Calculated properties

Compound  Symmetry  Case  Theory  Remark  Result
Al5Ga2P6As  R3m, No. 160  under 2 GPa  PET-OMat-S (machine-learned potential)  -  atomic volume 21 Å3/atom
La2Ni2SnSiN2  P4mm, No. 99  -  HSE06  -  bulk modulus K 129 GPa
Fe2WCSn  P4/mmm  +2% biaxial strain in the (001) plane  PBEsol+DMFT  -  largest lasting magnetic moment of any d shell in the paramagnetic regime 1.498 μ_B; largest instantaneous d-shell magnetic moment 2.138 μ_B; m*/m_band 4.139
HfFeSi  P4/nmm, No. 129  -  PBEsol  -  ΔHf -0.8 eV per atom
La4TiPS2  P2/m, No. 10  -  PBEsol  -  net spin moment 0.3 Bohr magnetons per atom
LiTaF6  P42/mcm  -  PET-MAD-S 1.6 (machine-learned potential)  -  ΔHf -3.4 eV per atom
TiFe2Al  P4/mmm, No. 123  under biaxial strain of -2.25% in the (100) plane  EAM (force field)  without LO-TO splitting  maximum zone-center phonon frequency (no LO-TO splitting) 271 1/cm
Co3AgCu3  Imm2, No. 44  -  PET-OMat-S (machine-learned potential)  -  atomic volume 12 Å3/atom
Au2Si  Fm-3m, No. 225  -  PET-OMat-S (machine-learned potential)  -  ΔHf 0.0 eV per atom
CoNi3Si4  Pmc2_1, No. 26  under biaxial strain of -1.5% in the (001) plane  r²SCAN  -  mean density of states in a window of roughly ±0.4 eV centred on EF 0.263 states/eV per atom; mean in-plane stress σ∥ (positive = tensile) -4.104 GPa
RuAl3  P63/mmc  +2% biaxial strain in the (11-20) plane, other dimensions held  LDA  -  mean density of states in a window of roughly ±0.2 eV centred on EF 0.263 states/eV per atom
Al4NP2As  Pm  -  r2SCANh  -  theoretical Eg^dir 0.590 eV
Sc2In2Al3N7  Cm  -  vdW-DF-cx  doubtful  directionally averaged hole effective mass (harmonic mean) 0.527 mₑ
PbMg5Se6  C2/m, No. 12  -  PBEsol  -  directionally averaged hole effective mass (harmonic mean) 0.620 mₑ; isotropic shear modulus μ (Hill approximation) 37.05 GPa; E_Hill 92.75 GPa; Poisson's ratio (Voigt–Reuss–Hill average) 0.252; vL (polycrystal) 4.673 km s⁻¹
ZrVSnS6  P3m1, No. 156  -  LDA  -  largest single-site spin moment (m_max) 1.200 μ_B
In5AlP5Sb  Pmm2, No. 25  uniaxial [100] strain of +2%, laterally clamped  GFN1-xTB (tight binding)  -  E_strained − E_unstrained 3.320 meV per atom; uniaxial stress (tension positive) 1.999 GPa
LiLa2FeO6  R-3  -3% biaxial strain in the (11-20) plane  HSE06  not the ground state  atomic volume 11 Å3/atom
TaWGe  P-62m, No. 189  -  r²SCAN  -  atomic volume 16 Å3/atom
GeBr3  R-3, No. 148  -  r2SCAN+D3(BJ)  doubtful  conduction-band effective mass 1.31 mₑ
Ca2Ag8BiSb  P-4m2, No. 115  -  r²SCAN  -  mean density of states in a window of roughly ±0.4 eV centred on EF 0.335 states/eV per atom
La2Ni2O7  Fd-3m, No. 227  -  HSE06  -  mass density 6.417 g/cc; mean nearest-neighbour distance 2.010 Å; lattice parameter a 10.16 Å; avg. NN distance at the La site (2 neighbors) 2.201 Å
TaMnIr2  P4/mmm, No. 123  parallel spins  PBEsol  -  largest single-site spin moment (m_max) 1.944 μ_B; mean density of states in a window of roughly ±0.4 eV centred on EF 0.759 states/eV per atom; near-EF spin polarization -31.40 %
AgCu2Sn4  C2/m  -  HSE12  -  theoretical bandgap 0.0 eV
Cd3Zn3Se5Te  P3m1  +1.6% biaxial strain in the (0001) plane, other dimensions held  r²SCAN  -  theoretical bandgap 0.9 eV